Simulation summary

- KMgBO3 (space group C2/c): DFT (PBEsol) (remark: without LO-TO splitting) highest-frequency Γ mode without LO–TO splitting 1270 cm⁻¹